First-principles data

| Crystal | Symmetry | System | Theory | Remark | Result |
|---|---|---|---|---|---|
| NbO6TaV2 | R3, rhombohedral | tungsten substituting for vanadium (W_V) (site 1 of 2), site fraction 1/8 | hybrid DFT (HSE06) | doubtful: it includes the strain energy of another functional's geometry | substitution energy 3.42 eV |
| GaHgITe | - | 2D form | r²SCAN+D4 | doubtful | CBM depth below vacuum 3.71 eV |